Computed values

| Crystal | Space group | System | Method | Remark | E_surf [J m-2] |
|---|---|---|---|---|---|
| pyrite iridium dioxide(001) surface | - | 12.2 Å film | r2SCAN meta-GGA | - | 2.13 |
| mercuric telluride (HgTe) | F-43m, No. 216 | (110)-oriented surface, 11.8 Å film | optB88-vdW | doubtful: it includes the strain energy of another functional's geometry | 0.29 |
| low-temperature Sn2Ni3(001) surface | - | 8.2 Å film | GGA-PBE | - | 1.10 |
| NiHfGe2(100) surface | Pmn2_1, No. 31 | 3.9 Å film | GGA-PBE | doubtful: it includes the strain energy of another functional's geometry | 1.08 |
| LiNiOS | P3m1 | (11-20) surface, 6.0 Å film | GGA-PBE | doubtful: it includes the strain energy of another functional's geometry | 0.27 |
| delta-titanium mononitride(001) surface | - | 10.6 Å film | rev-vdW-DF2 | doubtful: it includes the strain energy of another functional's geometry | 1.69 |
| AlGaO3(10-11) surface | R-3, No. 148 | 12.1 Å film | optB88-vdW | doubtful: it includes the strain energy of another functional's geometry | 2.15 |
| chalcopyrite silver aluminium selenide(110) surface | - | 10.7 Å film | r2SCAN meta-GGA | - | 0.42 |